Calculated properties

Ti₃C (Cmcm) was studied in HSE06, where its formation energy equals -0.42 eV per atom.
AgAuCuZn (Pmmm) was studied in rev-vdW-DF2, where its formation energy equals -0.09 eV per atom.
Ag₂TeI₄ (I4/m) was studied in AM05, where its formation energy equals -0.22 eV per atom.
CaMg₂Ag₂ (I4/mmm) was studied in AM05, where its formation energy equals -0.18 eV per atom.
Within r²SCAN, K₂AlO₂F (P3̄m1) is found to have a formation energy of -2.58 eV per atom.
VSn (P2₁3) was studied in PET-OMAD-S (machine-learned potential), where its formation energy equals 0.04 eV per atom.
NaAgCd4Ga2Se8 (Pm) was studied in HSE06, where its formation energy equals -0.77 eV per atom.
Within PBEsol, SrAg₂Zn₂ (I4/mmm) is found to have a formation energy of -0.19 eV per atom.